{"compound": "Ru(cyclo[CCHCHCHCHCH]) adsorbed on Ru/Si-terminated CsCl-type RuSi(110) precovered with 14.4 Si per nm²", "system": "0.97 nm² cell", "method": "rev-vdW-DF2", "remark": "the surface itself rearranges", "nearest surface Si distance from adsorbate Ru [Å]": 2.32, "shortest ruthenium-ruthenium bond from adsorbate to surface [Å]": 2.93, "nearest surface Si distance from adsorbate C [Å]": 1.90, "longest Ru-C bond length in the adsorbate [Å]": 2.52, "r_max(C–C), adsorbate-internal bonds [Å]": 1.43}